DFT results

At the hybrid DFT (HSE06) level, interstitial oxygen in low-density amorphous InGaZnO4 (4.75 g/cm³) (site with a peroxo group for q = 0, binding Ga (1.91 Å) and In (2.21 Å) through one O, Zn (2.06 Å) and In (2.22 Å) through the other) (remark: a learned potential made the glass; not checked against measurements, and a related check on crystals missed; a single hole may be bound too weakly; one site in one model; a lower form of another sort isn't counted) shows a transition level below conduction band (0/-1) of 0.89 eV, a transition level below conduction band (-1/-2) of 1.32 eV, a transition level above valence band (0/-1) of 1.35 eV and a transition level above valence band (-1/-2) of 0.92 eV.